compound  space group  case  method  surface energy σ [J m-2]
NbRhSn  F-43m  (100) surface  r2SCAN+rVV10  2.47